Crystal & Space group & Method & Result \\
\hline
Na2HgNiF6 & P21/c & r2SCAN+U & magnetic moment 0.00 μ_B/atom \\
TiMnCa$_{2}$O$_{6}$ & I4/m, no. 87 & r2SCAN+U & average atomic basin volume of calcium from Bader analysis 11.3 Å3; average atomic basin volume of manganese from Bader analysis 6.4 Å3; average atomic basin volume of titanium from Bader analysis 6.6 Å3; average atomic basin volume of oxygen from Bader analysis 11.9 Å3 \\